DFT results

## calcium beryllium fluoride CaBeF₄ (#88), temperature: 100
DFT-HSE06 results
lattice thermal conductivity in its best direction at 100 K by the Boltzmann equation in HSE06: 17.54 W/(m K)
mean lattice thermal conductivity with one isotope of each element at 100 K by the Boltzmann equation in HSE06: 15.47 W/(m K)
share of the heat-carrying phonons' scattering that is by four-phonon collisions at 100 K by the Boltzmann equation in HSE06: 2.2 %
free path beyond which half of the heat is carried at 100 K by the Boltzmann equation in HSE06: 66.2 nm
lattice thermal conductivity along a at 100 K by the Boltzmann equation in HSE06: 17.54 W/(m K)
lattice thermal conductivity along b at 100 K by the Boltzmann equation in HSE06: 17.54 W/(m K)